DFT results

| Formula | Space group | Functional | Result |
|---|---|---|---|
| ZrMoAl | Amm2, #38 | r2SCAN | elongation of the Wulff polyhedron 1.05; equilibrium crystal shape (ECS) flatness 1.041; Wulff-shape surface energy Σγ_hkl A_hkl/ΣA_hkl 2.18 J m⁻²; formation energy at a particle size of 5 nm -0.066 eV/atom; Wadell sphericity of the Wulff polyhedron 0.97 |
| Y4AlSe2 | Cmcm | r2SCAN | elongation of the Wulff polyhedron 1.07; equilibrium crystal shape (ECS) flatness 1.026; percentage of total facet area from the dominant form in the equilibrium morphology 47 %; Wulff-shape surface energy Σγ_hkl A_hkl/ΣA_hkl 0.88 J m⁻²; formation energy at a particle size of 5 nm -1.094 eV/atom; Wadell sphericity of the Wulff polyhedron 0.92 |
| MgB7 (magnesium heptaboride) | Imma, #74 | r2SCAN+rVV10 | elongation of the Wulff polyhedron 1.012; equilibrium crystal shape (ECS) flatness 1.2; Wulff-shape surface energy Σγ_hkl A_hkl/ΣA_hkl 2.75 J m⁻²; formation energy at a particle size of 5 nm 0.012 eV/atom |
| Sc2SbI2 | R-3m, #166 | r2SCAN+rVV10 | elongation of the Wulff polyhedron 1; equilibrium crystal shape (ECS) flatness 4.07; percentage of total facet area from the dominant form in the equilibrium morphology 64 %; Wulff-shape surface energy Σγ_hkl A_hkl/ΣA_hkl 0.26 J m⁻²; formation energy at a particle size of 5 nm -1.203 eV/atom; Wadell sphericity of the Wulff polyhedron 0.67 |
| Hf4CN | I41md, #109 | r2SCAN | elongation of the Wulff polyhedron 1.01; equilibrium crystal shape (ECS) flatness 1; percentage of total facet area from the dominant form in the equilibrium morphology 53 %; Wulff-shape surface energy Σγ_hkl A_hkl/ΣA_hkl 2.324 J m⁻²; formation energy at a particle size of 5 nm -0.750 eV/atom; Wadell sphericity of the Wulff polyhedron 0.94 |
| KIr2O6 | P-31m, #162 | r2SCAN | elongation of the Wulff polyhedron 1; equilibrium crystal shape (ECS) flatness 1.86; Wulff-shape surface energy Σγ_hkl A_hkl/ΣA_hkl 0.48 J m⁻²; formation energy at a particle size of 5 nm -0.929 eV/atom; Wadell sphericity of the Wulff polyhedron 0.87; {0001} Wulff area fraction 25.2 % |
| Hf6PtAl2 | P-62m, #189 | r2SCAN | elongation of the Wulff polyhedron 1; equilibrium crystal shape (ECS) flatness 1.034; percentage of total facet area from the dominant form in the equilibrium morphology 48 %; Wulff-shape surface energy Σγ_hkl A_hkl/ΣA_hkl 2.02 J m⁻²; formation energy at a particle size of 5 nm -0.203 eV/atom; Wadell sphericity of the Wulff polyhedron 0.96 |
| Nb3C2 | Fddd, #70 | r2SCAN | elongation of the Wulff polyhedron 1.01; equilibrium crystal shape (ECS) flatness 1.01; percentage of total facet area from the dominant form in the equilibrium morphology 53 %; Wulff-shape surface energy Σγ_hkl A_hkl/ΣA_hkl 2.312 J m⁻²; formation energy at a particle size of 5 nm -0.369 eV/atom; Wadell sphericity of the Wulff polyhedron 0.87 |
| Ni7Cu3 | C2/m, #12 | r2SCAN | elongation of the Wulff polyhedron 1; equilibrium crystal shape (ECS) flatness 1; Wulff-shape surface energy Σγ_hkl A_hkl/ΣA_hkl 2.049 J m⁻²; formation energy at a particle size of 5 nm 0.234 eV/atom; Wadell sphericity of the Wulff polyhedron 0.92 |
| tetragonal YOF | P4/nmm | r2SCAN | elongation of the Wulff polyhedron 1; equilibrium crystal shape (ECS) flatness 1.08; percentage of total facet area from the dominant form in the equilibrium morphology 95 %; Wulff-shape surface energy Σγ_hkl A_hkl/ΣA_hkl 0.83 J m⁻²; formation energy at a particle size of 5 nm -4.096 eV/atom; Wadell sphericity of the Wulff polyhedron 0.86 |
| YPO4 | P21/c | r2SCAN | elongation of the Wulff polyhedron 1.7; equilibrium crystal shape (ECS) flatness 1; percentage of total facet area from the dominant form in the equilibrium morphology 52 %; Wulff-shape surface energy Σγ_hkl A_hkl/ΣA_hkl 0.75 J m⁻²; formation energy at a particle size of 5 nm -3.190 eV/atom; Wadell sphericity of the Wulff polyhedron 0.86 |
| La2Zr3Ge4 | P21/c, #14 | r2SCAN | elongation of the Wulff polyhedron 1.02; equilibrium crystal shape (ECS) flatness 1.19; percentage of total facet area from the dominant form in the equilibrium morphology 23 %; Wulff-shape surface energy Σγ_hkl A_hkl/ΣA_hkl 1.32 J m⁻²; formation energy at a particle size of 5 nm -0.701 eV/atom; Wadell sphericity of the Wulff polyhedron 0.94 |
| β-HfMo2O8 | C2/c | r2SCAN | elongation of the Wulff polyhedron 1.24; equilibrium crystal shape (ECS) flatness 1.098; percentage of total facet area from the dominant form in the equilibrium morphology 48 %; Wulff-shape surface energy Σγ_hkl A_hkl/ΣA_hkl 0.60 J m⁻²; formation energy at a particle size of 5 nm -2.482 eV/atom; Wadell sphericity of the Wulff polyhedron 0.88 |
| MgIrO4 | Cmmm | r2SCAN | elongation of the Wulff polyhedron 1.16; equilibrium crystal shape (ECS) flatness 1.59; percentage of total facet area from the dominant form in the equilibrium morphology 41 %; Wulff-shape surface energy Σγ_hkl A_hkl/ΣA_hkl 1.003 J m⁻²; formation energy at a particle size of 5 nm -1.376 eV/atom; Wadell sphericity of the Wulff polyhedron 0.87 |
| YO | R-3m | r2SCAN | elongation of the Wulff polyhedron 1.31; equilibrium crystal shape (ECS) flatness 1; percentage of total facet area from the dominant form in the equilibrium morphology 56 %; Wulff-shape surface energy Σγ_hkl A_hkl/ΣA_hkl 0.97 J m⁻²; formation energy at a particle size of 5 nm -2.995 eV/atom; Wadell sphericity of the Wulff polyhedron 0.92 |
| Sc5HfN5 | C2/m | r2SCAN | elongation of the Wulff polyhedron 1.03; equilibrium crystal shape (ECS) flatness 1.04; percentage of total facet area from the dominant form in the equilibrium morphology 35 %; Wulff-shape surface energy Σγ_hkl A_hkl/ΣA_hkl 1.428 J m⁻²; formation energy at a particle size of 5 nm -1.805 eV/atom; Wadell sphericity of the Wulff polyhedron 0.81 |
| ZrCuSn | Pnma, #62 | r2SCAN | elongation of the Wulff polyhedron 1.01; equilibrium crystal shape (ECS) flatness 1.038; percentage of total facet area from the dominant form in the equilibrium morphology 33 %; Wulff-shape surface energy Σγ_hkl A_hkl/ΣA_hkl 1.46 J m⁻²; formation energy at a particle size of 5 nm -0.219 eV/atom; Wadell sphericity of the Wulff polyhedron 0.95 |
| UTi4N4 | I4/m, #87 | r2SCAN | elongation of the Wulff polyhedron 1; equilibrium crystal shape (ECS) flatness 1.03; percentage of total facet area from the dominant form in the equilibrium morphology 35.6 %; Wulff-shape surface energy Σγ_hkl A_hkl/ΣA_hkl 2.17 J m⁻²; formation energy at a particle size of 5 nm -1.485 eV/atom; Wadell sphericity of the Wulff polyhedron 0.95 |
| Hf2ZnB2 | Cmmm | r2SCAN | elongation of the Wulff polyhedron 1.01; equilibrium crystal shape (ECS) flatness 1.3; percentage of total facet area from the dominant form in the equilibrium morphology 22 %; Wulff-shape surface energy Σγ_hkl A_hkl/ΣA_hkl 2.493 J m⁻²; formation energy at a particle size of 5 nm -0.491 eV/atom; Wadell sphericity of the Wulff polyhedron 0.94 |
| Ti4ZnBi2 | I4/mcm | r2SCAN+rVV10 | elongation of the Wulff polyhedron 1.21; equilibrium crystal shape (ECS) flatness 1; percentage of total facet area from the dominant form in the equilibrium morphology 46 %; Wulff-shape surface energy Σγ_hkl A_hkl/ΣA_hkl 1.26 J m⁻²; formation energy at a particle size of 5 nm -0.080 eV/atom; Wadell sphericity of the Wulff polyhedron 0.93 |
| Al8BiAs7 | F-43m, #216 | r2SCAN+rVV10 | elongation of the Wulff polyhedron 1; equilibrium crystal shape (ECS) flatness 1; percentage of total facet area from the dominant form in the equilibrium morphology 100 %; Wulff-shape surface energy Σγ_hkl A_hkl/ΣA_hkl 0.867 J m⁻²; formation energy at a particle size of 5 nm -0.324 eV/atom; Wadell sphericity of the Wulff polyhedron 0.90 |
| Ba3O | Cmme | r2SCAN | elongation of the Wulff polyhedron 1.26; equilibrium crystal shape (ECS) flatness 1.07; percentage of total facet area from the dominant form in the equilibrium morphology 40 %; Wulff-shape surface energy Σγ_hkl A_hkl/ΣA_hkl 0.259 J m⁻²; formation energy at a particle size of 5 nm -1.261 eV/atom; Wadell sphericity of the Wulff polyhedron 0.93 |
| TaMo5 | C2/m, #12 | r2SCAN | elongation of the Wulff polyhedron 1.01; equilibrium crystal shape (ECS) flatness 1; percentage of total facet area from the dominant form in the equilibrium morphology 19 %; Wulff-shape surface energy Σγ_hkl A_hkl/ΣA_hkl 3.15 J m⁻²; formation energy at a particle size of 5 nm 0.301 eV/atom; Wadell sphericity of the Wulff polyhedron 0.96 |
| Cu2HgGeSe3S | Cm, #8 | r2SCAN+rVV10 | elongation of the Wulff polyhedron 1.01; equilibrium crystal shape (ECS) flatness 1.162; percentage of total facet area from the dominant form in the equilibrium morphology 24 %; Wulff-shape surface energy Σγ_hkl A_hkl/ΣA_hkl 0.54 J m⁻²; formation energy at a particle size of 5 nm -0.213 eV/atom; Wadell sphericity of the Wulff polyhedron 0.94 |